Formula, Case, Theory, Remark, Result
a free-standing (112) film of 8 cation layers cut from tetragonal (P42/nmc) HfO2, "indexed on a 3.6 × 3.6 × 5.2 Å cell, with 2 H2O taken up on each face per 36 Å² cell", r2SCAN+rVV10, not checked against measurements; it may have no barrier to the lower form; sensitive to the arrangement of H; only metastable; the k-mesh can miss a band edge, "electron affinity from the bulk CBM, averaged over both surfaces 1.78 eV"
"freestanding (101)-oriented Hf0.5Zr0.5O2 thin film 8 cation layers thick, cut from the ferroelectric orthorhombic Pca2_1 phase", "polarization along the c axis, alternating Hf/Zr layers, coverage of 1 HCl per 37 Å² on each surface", one-shot HSE06 on r2SCAN+rVV10 orbitals and geometries, not checked against measurements; it may have no barrier to the lower form; sensitive to the arrangement of H; only metastable; the k-mesh can miss a band edge, "bulk-based EA of the positively polarized surface 2.15 eV; electron affinity χ of the negatively poled surface, referenced to the bulk conduction band minimum 4.09 eV"